Simulation summary

Pb$_6$Se$_5$S (space group P-62m) by DFT (PBEsol) → atomic volume 28 Å³ per atom
In2SbSe (space group P4/mmm) by DFT (PBEsol) → D(E) averaged from about 0.2 eV below to about 0.2 eV above E$_F$ 0.326 states/eV per atom, ⟨v$_F$⟩ 9.592 10⁵ m/s
CdI2-type TiTe$_2$, substitutional zirconium on the titanium site, 1 in 9 by optB88-vdW → D(E) averaged from about 0.4 eV below to about 0.4 eV above E$_F$ 0.535 states/eV per atom
ordered LaSi$_{0.125}$Ge$_{0.875}$ (space group Cm) by hybrid DFT (HSE06) → D(E) averaged from about 0.4 eV below to about 0.4 eV above E$_F$ 0.607 states/eV per atom, energy relative to the composition-weighted average of LaGe and LaSi in their Cmcm forms 2.042 meV per atom
BaSiGe (space group P2$_1$3) by PET-OMAD-S (machine-learned potential) → formation energy -0.5 eV per atom
Zr$_3$Pd$_4$P$_2$As$_2$ (space group I-42m) by PBEsol+DMFT → largest persistent d-electron local moment in the paramagnet 0.014 μ_B, largest instantaneous d-shell moment m$_{inst}$ 0.834 μ_B
Cs$_2$TiF$_6$ (space group Fm-3m), (110) slab, 6.4 Å film by PET-MAD-S 1.6 (machine-learned potential) → specific surface energy 0.2 J m⁻²
Cr$_3$GaC (space group Cmcm) by DFT (PBEsol) (remark: without LO-TO splitting) → top zone-centre optical mode 744 cm⁻¹
NbPdGe (space group Pnma) by DFT (PBEsol) → atomic volume 16 Å³ per atom
TaSe$_2$H (space group R3m), neutral tantalum vacancy, 28-atom cell by DFT (LDA) (remark: doubtful) → net magnetic moment of the simulation cell (spin only) 0.326 μ_B, highest spin moment of any atom 0.052 μ_B
Zn$_2$Cd$_4$S$_5$Se (space group P1) by DFT (r2SCAN) → atomic volume 24 Å³ per atom
V$_3$Fe$_3$Al$_2$ (space group R3m) by PBEsol+DMFT → largest persistent d-electron local moment in the paramagnet 1.574 μ_B, largest instantaneous d-shell moment m$_{inst}$ 2.332 μ_B
TiRuRhIn (space group F-43m), neutral indium antisite on the titanium site, 32-atom cell by DFT (r2SCAN) → average nearest-neighbor outward relaxation at the defect site 0.033 Å, maximum host-atom displacement Δr$_{max}$ 0.033 Å
ordered PtS$_{0.75}$Te$_{1.25}$ (space group P3m1), substitutional iodine on the tellurium site (site 2 of 5), 1 in 20 by optB88-vdW → D(E) averaged from about 0.4 eV below to about 0.4 eV above E$_F$ 0.365 states/eV per atom
MgSb$_2$F$_8$ (space group C2/m) by PET-MAD-S 1.6+D3(BJ) (machine-learned potential) (remark: without LO-TO splitting) → top zone-centre optical mode 543 cm⁻¹
ZnAlAsS (space group R3m), (11-20) slab, 3.9 Å film by hybrid DFT (HSE06) → average nearest-neighbor distance 2.289 Å, separation of the film's two opposite outermost atomic planes 2.624 Å, separation of the closest pair of atoms 2.247 Å
TiGe$_3$O$_8$ (space group P2/m), neutral oxygen vacancy (site 4 of 4), 48-atom cell, from the pure elements by SevenNet-0 (machine-learned potential) → formation enthalpy 5.0 eV
Zr3CAs (space group Cmcm), Si substituting for As, 1 in 6 by optPBE-vdW (remark: doubtful: it includes the strain energy of another functional's geometry) → ΔE$_{sub}$ 0.9 eV
Ca$_2$MgV$_2$O$_8$ (space group R-3m) by SevenNet-l3i5 (machine-learned potential) (remark: doubtful: the cell and its end members may not have kept one structure) → energy relative to the composition-weighted average of Ca$_3$V$_2$O$_8$ and Mg$_3$V$_2$O$_8$ in their R-3m forms 51.55 meV per atom
zinc-blende GaSb (space group F-43m), Be substituting for Ga, 1 in 16 by hybrid DFT (HSE06) → calculated largest energy gap near the Fermi level 0.932 eV, calculated gap between the highest occupied and lowest unoccupied levels 0.000 eV [expt.: undoped GaSb (F-43m): band gap 0.67 eV (direct)]
Hf6GeAs2 (space group P31m) by hybrid DFT (HSE06) → D(E) averaged from about 0.4 eV below to about 0.4 eV above E$_F$ 0.292 states/eV per atom
SnGe$_2$SSe$_2$ (space group P3m1) by DFT (LDA) (remark: doubtful: it includes the strain energy of another functional's geometry) → formation energy -0.4 eV per atom
CoNi3Al3 (space group Imm2), (100) surface, 4.0 Å film by r²SCAN+rVV10 (remark: doubtful: it includes the strain energy of another functional's geometry) → specific surface energy 2.3 J m⁻²
CaY$_2$Al$_9$ (space group R-3m), neutral yttrium antisite on the aluminum site (site 2 of 3), 48-atom cell, from the pure elements by DFT (PBEsol) → formation enthalpy 0.0 eV